{"compound": "wurtzite AlN with Sc on 16.7% of the cation sites", "system": "stress-free, one quasi-random Al40Sc8N48 cell", "method": "DFT-r2SCAN", "open-circuit LA velocity along c, vL^D [km s⁻¹]": 9.89}
{"compound": "Zn-Ti co-doped wurtzite AlN with 8.33% Zn and 8.33% Ti on the cation sites", "system": "stress-free, one quasi-random Al40Zn4Ti4N48 cell", "method": "DFT-PBEsol", "open-circuit LA velocity along c, vL^D [km s⁻¹]": 9.69}
{"compound": "Zn-Ti co-doped wurtzite AlN with 16.7% Zn and 16.7% Ti on the cation sites", "system": "(0001) film at +3% biaxial strain, one quasi-random Al32Zn8Ti8N48 cell", "method": "DFT (LDA)", "remark": "not checked against measurements", "open-circuit LA velocity along c, vL^D [km s⁻¹]": 8.09}
{"compound": "Li-Hf co-doped wurtzite GaN with 4.17% Li and 8.33% Hf on the cation sites", "system": "stress-free, one quasi-random Ga42Hf4Li2N48 cell", "method": "DFT-PBEsol", "remark": "not checked against measurements", "open-circuit LA velocity along c, vL^D [km s⁻¹]": 7.12}
{"compound": "Ca-Hf co-doped wurtzite AlN with 8.33% Ca and 8.33% Hf on the cation sites", "system": "(0001) film at -1% biaxial strain, one quasi-random Al40Ca4Hf4N48 cell", "method": "DFT (LDA)", "remark": "not checked against measurements", "open-circuit LA velocity along c, vL^D [km s⁻¹]": 8.87}
{"compound": "Zn-Ti co-doped wurtzite GaN with 8.33% Zn and 8.33% Ti on the cation sites", "system": "stress-free, one quasi-random Ga40Zn4Ti4N48 cell", "method": "DFT (LDA)", "remark": "not checked against measurements", "open-circuit LA velocity along c, vL^D [km s⁻¹]": 7.80}
{"compound": "Zn-Hf co-doped wurtzite AlN with 16.7% Zn and 16.7% Hf on the cation sites", "system": "(0001) film at +2% biaxial strain, one quasi-random Al32Zn8Hf8N48 cell", "method": "DFT (LDA)", "remark": "not checked against measurements", "open-circuit LA velocity along c, vL^D [km s⁻¹]": 7.17}
{"compound": "wurtzite GaN with Y on 16.7% of the cation sites", "system": "(0001) film at +3% biaxial strain, one quasi-random Ga40Y8N48 cell", "method": "r2SCAN+rVV10", "remark": "not checked against measurements", "open-circuit LA velocity along c, vL^D [km s⁻¹]": 6.97}
{"compound": "w-Al0.75Sc0.25N:B with B at 2.08% of cation sites", "system": "stress-free, one quasi-random Al35Sc12BN48 cell", "method": "DFT-PBEsol", "open-circuit LA velocity along c, vL^D [km s⁻¹]": 9.02}
{"compound": "Li-Si co-doped wurtzite AlN with 2.08% Li and 4.17% Si on the cation sites", "system": "stress-free, one quasi-random Al45Si2LiN48 cell", "method": "r2SCAN+rVV10", "open-circuit LA velocity along c, vL^D [km s⁻¹]": 11.11}
{"compound": "Zn-Ti co-doped wurtzite GaN with 8.33% Zn and 8.33% Ti on the cation sites", "system": "(0001) film at -2% biaxial strain, one quasi-random Ga40Zn4Ti4N48 cell", "method": "DFT (LDA)", "remark": "not checked against measurements", "open-circuit LA velocity along c, vL^D [km s⁻¹]": 8.12}
{"compound": "Mg-V co-doped wurtzite AlN with 33.3% Mg and 16.7% V on the cation sites", "system": "stress-free, one quasi-random Al24Mg16V8N48 cell", "method": "DFT-r2SCAN", "open-circuit LA velocity along c, vL^D [km s⁻¹]": 8.49}
{"compound": "Li-Al co-doped wurtzite ZnO with 25% Li and 25% Al on the cation sites", "system": "stress-free, one quasi-random Zn24Li12Al12O48 cell", "method": "DFT-PBEsol", "remark": "not checked against measurements", "open-circuit LA velocity along c, vL^D [km s⁻¹]": 6.62}
{"compound": "wurtzite AlN with Be on 18.8% of the cation sites and compensating vacancies on 6.25% of the N sites", "system": "stress-free, one quasi-random Al39Be9N45 cell", "method": "r2SCAN+rVV10", "open-circuit LA velocity along c, vL^D [km s⁻¹]": 10.75}
{"compound": "Mg-W co-doped wurtzite GaN with 25% Mg and 8.33% W on the cation sites", "system": "stress-free, one quasi-random Ga32Mg12W4N48 cell", "method": "r2SCAN+rVV10", "remark": "not checked against measurements", "open-circuit LA velocity along c, vL^D [km s⁻¹]": 7.07}
{"compound": "Zn-Ti co-doped wurtzite AlN with 8.33% Zn and 8.33% Ti on the cation sites", "system": "(0001) film at 0% biaxial strain, one quasi-random Al40Zn4Ti4N48 cell", "method": "r2SCAN+rVV10", "remark": "not checked against measurements", "open-circuit LA velocity along c, vL^D [km s⁻¹]": 10.03}
{"compound": "Mg-Zr co-doped wurtzite GaN with 8.33% Mg and 8.33% Zr on the cation sites", "system": "stress-free, one quasi-random Ga40Mg4Zr4N48 cell", "method": "DFT-HSE06", "remark": "not checked against measurements", "open-circuit LA velocity along c, vL^D [km s⁻¹]": 7.63}
{"compound": "w-GaN:Er with Er at 25% of cation sites", "system": "stress-free, one quasi-random Ga36Er12N48 cell", "method": "DFT-PBEsol", "remark": "not checked against measurements", "open-circuit LA velocity along c, vL^D [km s⁻¹]": 6.04}
{"compound": "Mg-Ta co-doped wurtzite AlN with 25% Mg and 12.5% Ta on the cation sites", "system": "(0001) film at 0% biaxial strain, one quasi-random Al30Mg12Ta6N48 cell", "method": "r2SCAN+rVV10", "remark": "not checked against measurements", "open-circuit LA velocity along c, vL^D [km s⁻¹]": 7.94}
{"compound": "Zn-Ti co-doped wurtzite Al0.75Sc0.25N with 8.33% Zn and 8.33% Ti on the cation sites", "system": "stress-free, one quasi-random Al28Sc12Ti4Zn4N48 cell", "method": "DFT-r2SCAN", "open-circuit LA velocity along c, vL^D [km s⁻¹]": 8.53}
{"compound": "wurtzite ZnO with Ca on 8.33% of the cation sites", "system": "(0001) film at -2% biaxial strain, one quasi-random Zn44Ca4O48 cell", "method": "DFT-r2SCAN", "remark": "not checked against measurements", "open-circuit LA velocity along c, vL^D [km s⁻¹]": 6.64}
{"compound": "w-Ga0.75Sc0.25N:Al with Al at 33.3% of cation sites", "system": "stress-free, one quasi-random Ga20Al16Sc12N48 cell", "method": "DFT (LDA)", "remark": "not checked against measurements", "open-circuit LA velocity along c, vL^D [km s⁻¹]": 7.93}
{"compound": "w-GaN:Lu with Lu at 4.17% of cation sites", "system": "stress-free, one quasi-random Ga46Lu2N48 cell", "method": "DFT-HSE06", "remark": "not checked against measurements", "open-circuit LA velocity along c, vL^D [km s⁻¹]": 7.74}
{"compound": "wurtzite Al0.67Sc0.33N doped with Ge (12.5% of cation sites), charge-compensated by cation vacancies (4.17% of cation sites)", "system": "stress-free, one quasi-random Al24Sc16Ge6N48 cell", "method": "r2SCAN+rVV10", "open-circuit LA velocity along c, vL^D [km s⁻¹]": 8.30}
{"compound": "Zn-Si co-doped wurtzite Al0.75Sc0.25N with 2.08% Zn and 2.08% Si on the cation sites", "system": "stress-free, one quasi-random Al34Sc12SiZnN48 cell", "method": "DFT-PBEsol", "open-circuit LA velocity along c, vL^D [km s⁻¹]": 8.99}
{"compound": "wurtzite AlN in which Zn replaces 12.5% of the cations and 4.17% of the N sites are left vacant for charge compensation", "system": "stress-free, one quasi-random Al42Zn6N46 cell", "method": "r2SCAN+rVV10", "open-circuit LA velocity along c, vL^D [km s⁻¹]": 10.07}
{"compound": "Mg-Zr co-doped wurtzite GaN with 8.33% Mg and 8.33% Zr on the cation sites", "system": "(0001) film at -2% biaxial strain, one quasi-random Ga40Mg4Zr4N48 cell", "method": "DFT-PBEsol", "remark": "not checked against measurements", "open-circuit LA velocity along c, vL^D [km s⁻¹]": 7.68}
{"compound": "wurtzite Al0.75Sc0.25N with Ga on 16.7% of the cation sites", "system": "(0001) film at -3% biaxial strain, one quasi-random Al28Sc12Ga8N48 cell", "method": "DFT-r2SCAN", "remark": "not checked against measurements", "open-circuit LA velocity along c, vL^D [km s⁻¹]": 9.44}
{"compound": "Ca-Ti co-doped wurtzite GaN with 8.33% Ca and 8.33% Ti on the cation sites", "system": "(0001) film at +2% biaxial strain, one quasi-random Ga40Ca4Ti4N48 cell", "method": "r2SCAN+rVV10", "remark": "not checked against measurements", "open-circuit LA velocity along c, vL^D [km s⁻¹]": 7.33}
{"compound": "Ca-Ti co-doped wurtzite AlN with 16.7% Ca and 16.7% Ti on the cation sites", "system": "(0001) film at 0% biaxial strain, one quasi-random Al32Ca8Ti8N48 cell", "method": "r2SCAN+rVV10", "remark": "not checked against measurements", "open-circuit LA velocity along c, vL^D [km s⁻¹]": 8.89}
{"compound": "w-Al0.67Sc0.33N:B with B at 16.7% of cation sites", "system": "(0001) film at +1% biaxial strain, one quasi-random Al24Sc16B8N48 cell", "method": "r2SCAN+rVV10", "remark": "not checked against measurements", "open-circuit LA velocity along c, vL^D [km s⁻¹]": 8.33}
{"compound": "w-GaN:Er with Er at 41.7% of cation sites", "system": "stress-free, one quasi-random Ga28Er20N48 cell", "method": "DFT-HSE06", "remark": "not checked against measurements", "open-circuit LA velocity along c, vL^D [km s⁻¹]": 5.42}